First-principles data

amorphous HfO2 with 6.7 F per nm², tricarbonyl(trimethylenemethane)ruthenium adsorbed on a full inhibitor layer of aniline (bound by aniline → aniline*; 3.3 per nm²), less one molecule per cell,, 1.19 nm² cell by transition-state theory on HSE06-D3(BJ)//r2SCAN+rVV10 (remark: not checked against measurements; one patch of a glass that a learned potential made; the slab has a lower form; with estimated vibrations) -> Arrhenius activation energy of molecular desorption (250 °C) 0.67 eV, log10 of the rate constant of molecular desorption in s⁻¹ (150 °C) 9.5, log10 of the rate constant of molecular desorption in s⁻¹ (250 °C) 11.1, log10 of the rate constant of molecular desorption in s⁻¹ (350 °C) 12.1
bare Ru(0001) slab, tetrakis(dimethylamido)hafnium adsorbed on a full inhibitor layer of phenol (bound by phenol → C6H5O* + ½ H2; 2.5 per nm²), surface cell area 1.57 nm² by transition-state theory on rev-vdW-DF2//r2SCAN+rVV10 (remark: not checked against measurements; with estimated vibrations) -> Arrhenius activation energy of molecular desorption (250 °C) 0.64 eV, log10 of the rate constant of molecular desorption in s⁻¹ (150 °C) 11.5, log10 of the rate constant of molecular desorption in s⁻¹ (250 °C) 13.0
O-Ru(EtCp)*-modified a-SiO2 (4.1 OH per square nanometre), the chemisorbed product of O-H* + Ru(EtCp)(NC4H4) → O-Ru(EtCp)* + pyrrole, H2 adsorbed, surface cell area 1.45 nm² by transition-state theory on HSE06-D3(BJ)//r2SCAN+rVV10 (remark: not checked against measurements; one patch of a glass that a learned potential made; the precursor's own reaction is doubtful; the slab has a lower form) -> Arrhenius activation energy of molecular desorption (250 °C) 0.34 eV, log10 of the rate constant of molecular desorption in s⁻¹ (150 °C) 11.2, log10 of the rate constant of molecular desorption in s⁻¹ (250 °C) 11.9, log10 of the rate constant of molecular desorption in s⁻¹ (350 °C) 12.5, log10 of the rate constant of molecular desorption in s⁻¹ (450 °C) 12.8
bare W(110) slab, isopropoxodimethylaluminium adsorbed on a full inhibitor layer of aniline (bound by aniline → C6H6N* + ½ H2; 2.7 per nm²), surface cell area 1.48 nm² by transition-state theory on optB88-vdW//r2SCAN+rVV10 (remark: not checked against measurements; with estimated vibrations) -> Arrhenius activation energy of molecular desorption (250 °C) 1.31 eV, log10 of the rate constant of molecular desorption in s⁻¹ (150 °C) 4.3, log10 of the rate constant of molecular desorption in s⁻¹ (250 °C) 7.3, log10 of the rate constant of molecular desorption in s⁻¹ (350 °C) 9.3
bare TiN(100) slab, bis(ethylcyclopentadienyl)ruthenium adsorbed on a full inhibitor layer of pentanenitrile (bound by BuCN → C5H8N* + ½ H2; 2.8 per nm²), surface cell area 1.78 nm² by transition-state theory on r2SCAN+rVV10 (remark: not checked against measurements; with estimated vibrations) -> Arrhenius activation energy of molecular desorption (250 °C) 0.75 eV, log10 of the prefactor of molecular desorption in s⁻¹ (250 °C) 18.2, log10 of the rate constant of molecular desorption in s⁻¹ (150 °C) 9.3, log10 of the rate constant of molecular desorption in s⁻¹ (250 °C) 11.0, log10 of the rate constant of molecular desorption in s⁻¹ (350 °C) 12.2